First-principles data

bixbyite-structure In2O3(111) fluorinated to 3.4 F per nm², ligand transfer F* + Ga(NMe2)3 → NMe2* + GaF(NMe2)2, which hands NMe2 to a top In atom (originally bonded to 3 O and 3 F), in-plane supercell area: 1.78 nm2 by HSE06-D3(BJ)//r2SCAN+rVV10 (remark: r2SCAN+rVV10 missed its lab check on barriers; a higher saddle may lie on the way; its electronic state is in doubt) => transition-state energy relative to the adsorbed products 0.54 eV
otherwise Br-covered Si(001)-2×1, reaction BH3(g) → BH2* + H* (dissociative adsorption) at the two atoms of one dimer (bare Si and bare Si), 2.36 nm² cell by r2SCAN+rVV10 (remark: this method missed its lab check on barriers; a higher saddle may lie on the way; the saddle covers only a later part of the step; the saddle covers only part of the step) => reverse barrier height Eb,rev 0.05 eV
clean AlN(0001) (2×2) Al-adatom surface, reaction AsH3(g) → AsH2* + H* (dissociative adsorption; AsH2 goes to the Al rest atom and H to the Al adatom) at an adatom and the nearest rest atom (bare Al and bare Al), computational cell spanning 1.00 nm^2 by RPBE//r2SCAN+rVV10 (remark: r2SCAN+rVV10 missed its lab check on barriers; one fragment hasn't reached its own site; other bonds change too) => energy barrier in the reverse direction 1.49 eV
bare Al(111) facet, reaction Cu(acac)2 → Cu(acac)* + acac* (dissociative adsorption), 1.10 nm² simulation cell by RPBE//r2SCAN+rVV10 (remark: r2SCAN+rVV10 missed its lab check on barriers; a barrierless path may exist; a higher saddle may lie on the way; crowded by its periodic images; the saddle covers only a later part of the step; the saddle covers only part of the step) => reverse barrier height Eb,rev 0.62 eV